Computed values

1. Sc3TiN4 [P2/c], in the unit cell of Sc3CrN4: optPBE-vdW N(E) within ~0.4 eV of EF 0.225 states/eV per atom
2. GaAlBAs3 [Cm]: r²SCAN volume per atom 19.5 Å3/atom
3. Hf2WTiO8 [C222]: r²SCAN volume per atom 13.0 Å3/atom
4. C2H9N5O7 [P-1]: DFT-LDA theoretical Eg^dir 1.812 eV
5. V2Mo2SeTe7 [P3m1], in the unit cell of W2Mo2SeTe7: rev-vdW-DF2 magnetic moment per atom 0.14 μB per atom
6. Si13C [Imm2], at 10 GPa: GGA-PBEsol volume per atom 16.9 Å3/atom
7. CAtN [R3m]: rVV10 (remark: without LO-TO splitting) highest-frequency Γ mode without LO–TO splitting 2142 cm^-1
8. Fe2Pt5Zn [I4/mmm], spins antiparallel between neighbouring (100) planes: HSE theoretical band gap Eg 0.00 eV
9. magnesium boron nitride [P4/mmm], +1% (001) biaxial strain: GGA-PBEsol optical transition energy (median) 5.948 eV, E(ε) − E(0) 1.727 meV per atom, mean in-plane stress σ∥ (positive = tensile) 2.696 GPa
10. SrZn2Au2Al2 [R-3m]: rev-vdW-DF2 E_f -0.40 eV atom⁻¹
11. VSn2PtTe8 [P-3m1]: r²SCAN+rVV10 N(E) within ~0.4 eV of EF 0.516 states/eV per atom, DOS spin polarization near EF 35.05 %, largest single-site spin moment (m_max) 2.013 μB
12. magnesium hexafluorotitanate [R-3]: GGA-PBEsol polycrystalline Poisson's ratio ν (Hill average) -0.006, vL (polycrystal) 4.645 km/s, aggregate shear-wave velocity VS 3.295 km/s, elastic Debye temperature θD 438.3 K
13. SnAs4Se7 [P-3m1], ε_[11-20] = +2.4%, uniaxial: r²SCAN+rVV10 E(ε) − E(0) 3.411 meV per atom, applied uniaxial stress (σ > 0 for tension) 1.955 GPa
14. Cd2Sn2HgTe5 [Cm]: vdW-DF3-opt1 N(E) within ~0.2 eV of EF 0.266 states/eV per atom
15. POF [P21]: r²SCAN+D3(BJ) theoretical Eg^dir 4.303 eV
16. CaSe2 [C2/c]: DFT-LDA theoretical band gap Eg 0.47 eV
17. Ti4VIn3 [I4/mmm], ε_[100] = +3%, uniaxial: PET-OMAD-S (machine-learned potential) applied uniaxial stress (σ > 0 for tension) 1.332 GPa
18. Zr4GaSi [I422]: PET-OMAD-S (machine-learned potential) isotropic shear modulus μ (Hill approximation) 62.96 GPa, Hill-averaged Young's modulus 158.0 GPa, stiffness matrix element C11 184.0 GPa, stiffness matrix element C12 59.72 GPa, stiffness matrix element C13 80.40 GPa, stiffness matrix element C33 157.0 GPa
19. MgPd5Ga2 [I4/mmm]: r²SCAN volume per atom 14.8 Å3/atom
20. In3AlP3As [Cm], +2.4% biaxial strain in the (010) plane: r²SCAN lattice constant a 8.472 Å, unit-cell parameter b 8.139 Å, unit cell dimension c 7.313 Å, ρ_calc 4.347 g/cc, average nearest-neighbor distance ⟨dNN⟩ 2.480 Å, shortest bond length from Al to its first coordination sphere 2.399 Å
21. LaPtSn [F-43m]: MACE-MPA-0 (machine-learned potential) isotropic shear modulus μ (Hill approximation) 21.55 GPa, Hill-averaged Young's modulus 59.00 GPa, stiffness matrix element C11 122.3 GPa, stiffness matrix element C12 51.21 GPa, stiffness matrix element C44 15.23 GPa, polycrystalline Poisson's ratio ν (Hill average) 0.369
22. Y4AlP5 [I4/m]: HSE (remark: doubtful: it includes the strain energy of another functional's geometry) E_f -1.45 eV atom⁻¹
23. C14H9I [Pnma], at a pressure of 1.5 GPa: DFT-LDA theoretical Eg^dir 2.410 eV
24. MgV5O12 [C2], ε_[100] = -1%, uniaxial: r²SCAN largest single-site spin moment (m_max) 1.729 μB, E(ε) − E(0) 0.390 meV per atom, applied uniaxial stress (σ > 0 for tension) -0.925 GPa